DFT results

HgPbK2I4 (C2/m) / r²SCAN / electronic band gap at the r2SCAN level without SOC 2.77 eV
BiGaIn2 (P4/mmm) / r2SCAN+rVV10 / hyperbolic bandwidth 0.00 eV / interband ε2 averaged over 800–2500 nm 66
Ca3B2N4 (C2/m) / r²SCAN / mean Bader charge on calcium atoms 1.51 e / mean Bader charge on boron atoms 2.13 e / mean Bader charge on nitrogen atoms -2.20 e
Pd2AuGa (P4/mmm) / r²SCAN / free-carrier plasma frequency 2.76 eV / vF,rms 5.76 ×10⁵ m/s / ρ0 × λ 39.7 ×10⁻¹⁶ Ω m² / minimum plasma frequency 2.49 eV / plasma frequency along the direction where it is highest 3.24 eV / ρ0λ along the best axis 30.2 ×10⁻¹⁶ Ω m²
Ga2Rh4FeCr (P4/mmm) / r²SCAN / real part of the dielectric function at 633 nm 8.7 / ε2 at 633 nm 26
Ga6PtCa2 (P-3m1) / r²SCAN / CIELAB lightness 84 / a* 2 / CIELAB b* (+ yellow, − blue) 4 / C* (CIELAB color) 5
CuIr2La2Si3 (Amm2) / r²SCAN / V/N 18.8 A^3/atom
NbAg3Br2Cl6 (C2/m) / r2SCAN+rVV10 / calculated minimum direct band gap 0.95 eV